First-principles data

glassy Nb2O5, reaction Nb-O + NH3 → Nb-NH2 + H-O of one molecule with one Nb-O bond, transition state for one 1.84 Å Nb–O bond chosen for a low TS energy, attacked Nb bonded to 5 O, leaving O bonded to 2 Nb with a bond angle of 132°; r2SCAN+rVV10 (remark: a learned potential made the glass; other bonds change too); partial charge of the attacked niobium from Bader analysis: 2.81 e; net atomic charge of the leaving O from Bader analysis: -1.19 e; QTAIM charge of the molecule's N atom: -1.37 e; Bader charge of the transferred hydrogen: 0.61 e